Within HSE06 ΔSCF on r2SCAN+rVV10 geometries, a Cl atom (bonded to Ta; Cl-Ta 2.44 Å) of intact adsorbed TaCl5 on Al₂O₃(0001) (α phase, clean surface) (adsorbed at a surface density of 0.73 × 10¹⁴ per cm²) (remark: not checked against measurements) is found to have a core-level Cl 2p3/2 binding-energy shift (relative to Cl bonded to Ta in gaseous TaCl5, a mean over 5 such atoms) of -3.13 eV. Within r2SCAN ΔSCF on r2SCAN+rVV10 geometries, a Cl atom (in Cl2Mo; bonded to Mo; Cl-Mo 2.27 Å) of the adsorbed product of the step O-H* + (O)2MoCl3* → (O)3MoCl2* + HCl (earlier: MoCl5 binds at O-H and loses Cl as HCl, then the grafted group loses Cl as HCl to another O-H) on OH-terminated amorphous SiO₂ (4.1 OH nm⁻²) (adsorbed at a surface density of 0.69 × 10¹⁴ per cm²) (remark: not checked against measurements; one small patch, and a learned potential made the glass; the surface is metastable, as it has a lower form; the product may have lower forms) is found to have a core-level Cl 2p3/2 binding-energy shift (relative to Cl bonded to H in gaseous HCl) of -2.61 eV, an initial-state part of the Cl 2p3/2 shift (relative to Cl bonded to H in gaseous HCl) of -0.11 eV and a final-state (screening) part of the Cl 2p3/2 shift (relative to Cl bonded to H in gaseous HCl) of -2.50 eV. A Cl atom (bonded to Ta) of intact adsorbed TaCl5 on amorphous HfO2 with 6.7 OH per nm² (coverage 0.84 per nm²) was studied in r2SCAN ΔSCF on r2SCAN+rVV10 geometries (remark: not checked against measurements; one small patch, and a learned potential made the glass; a bond of the surface opens), where its core-level Cl 2p3/2 binding-energy shift (relative to Cl bonded to Ta in gaseous TaCl5, a mean over 5 such atoms) equals -2.25 eV, its initial-state part of the Cl 2p3/2 shift (relative to Cl bonded to Ta in gaseous TaCl5, a mean over 5 such atoms) equals -1.47 eV and its final-state (screening) part of the Cl 2p3/2 shift (relative to Cl bonded to Ta in gaseous TaCl5, a mean over 5 such atoms) equals -0.78 eV. Within PBEsol ΔSCF on r2SCAN+rVV10 geometries, a Cl atom (in ClH2Si; bonded to Si; accepting 2 H bonds from N) of the adsorbed product of the step N-H* + SiH2Cl2 → N-SiH2Cl* + HCl on fully NH-covered TiN(111), with NH on the N sites that continue the bulk lattice (adsorbed at a surface density of 1.08 × 10¹⁴ per cm²) (remark: not checked against measurements; an idealized termination; the product may have lower forms; the hole is probably overscreened in this small cell) is found to have a core-level Cl 2p3/2 binding-energy shift (relative to Cl bonded to Si in gaseous SiH2Cl2, after adding the adsorbate-free surface's work function) of -3.65 eV. Within r2SCAN ΔSCF on r2SCAN+rVV10 geometries, a Cl atom (in Cl2HSi; bonded to Si; Cl-Si 2.11 Å) of reacted SiHCl3 (split into Cl2HSi (on O) and Cl (on Zn)) on hydroxylated wurtzite ZnO(0001), with 5.6 bridging OH per nm² (coverage 0.92 per nm²) (remark: not checked against measurements; the slab has an unscreened polarization field; other products may be lower) is found to have a core-level Cl 2p3/2 binding-energy shift (relative to Cl bonded to Si in gaseous SiHCl3) of -3.25 eV, an initial-state part of the Cl 2p3/2 shift (relative to Cl bonded to Si in gaseous SiHCl3) of -1.76 eV and a final-state (screening) part of the Cl 2p3/2 shift (relative to Cl bonded to Si in gaseous SiHCl3) of -1.49 eV. Within r2SCAN ΔSCF on r2SCAN+rVV10 geometries, a Cl atom (bonded to Nb, and to 2 Ru of the surface; one of 2 alike) of intact adsorbed NbCl5 on clean Ru(0001) (adsorbed at a surface density of 0.99 × 10¹⁴ per cm²) (remark: not checked against measurements) is found to have a core-level Cl 2p3/2 binding-energy shift (relative to Cl bonded to Nb in gaseous NbCl5, a mean over 5 such atoms, after adding the adsorbate-free surface's work function) of -1.96 eV, an initial-state part of the Cl 2p3/2 shift (relative to Cl bonded to Nb in gaseous NbCl5, a mean over 5 such atoms, after adding the adsorbate-free surface's work function) of 0.58 eV and a final-state (screening) part of the Cl 2p3/2 shift (relative to Cl bonded to Nb in gaseous NbCl5, a mean over 5 such atoms, after adding the adsorbate-free surface's work function) of -2.54 eV. A Cl atom (in BCl2; bonded to B, and to W of the surface) of the adsorbed product of the step BCl3 → BCl2* + Cl* on clean W(110) (adsorbed at a surface density of 0.88 × 10¹⁴ per cm²) was studied in RPBE ΔSCF on r2SCAN+rVV10 geometries (remark: not checked against measurements; the product may have lower forms), where its core-level Cl 2p3/2 binding-energy shift (relative to Cl bonded to B in gaseous BCl3, after adding the adsorbate-free surface's work function) equals -2.86 eV. A Cl atom (bonded to Ta, and to Ga of the surface; one of 4 alike) of intact adsorbed TaCl5 on bare GaN(10-10) (coverage 1.01 per nm²) was studied in HSE06 ΔSCF on r2SCAN+rVV10 geometries (remark: not checked against measurements; partly dissociated, with a bond stretched by over 18%), where its core-level Cl 2p3/2 binding-energy shift (relative to Cl bonded to Ta in gaseous TaCl5, a mean over 5 such atoms) equals -1.96 eV. A Cl atom (in Cl3Ti; bonded to Ti, and to Co of the surface; one of 3 alike) of the adsorbed product of the step TiCl4 → TiCl3* + Cl* on clean Co(0001) (adsorbed at a surface density of 1.19 × 10¹⁴ per cm²) was studied in PBEsol ΔSCF on r2SCAN+rVV10 geometries (remark: not checked against measurements; the product may have lower forms), where its core-level Cl 2p3/2 binding-energy shift (relative to Cl bonded to Ti in gaseous TiCl4, after adding the adsorbate-free surface's work function) equals -2.20 eV.